Calculated properties

DFT-HSE06 predicts that Sn2OS (space group P4/nmm) has a calculated minimum direct band gap of 1.70 eV.

DFT-HSE06 gives Sr2ScNbO6 (space group P21/c) a calculated minimum direct band gap of 4.61 eV.

r²SCAN+rVV10 predicts that Ba2(BH4)Br3 (space group R3m) has a calculated minimum direct band gap of 5.23 eV.

DFT-r2SCAN predicts that actinium(III) chloride (AcCl3) (space group P63/m) has a calculated minimum direct band gap of 5.67 eV.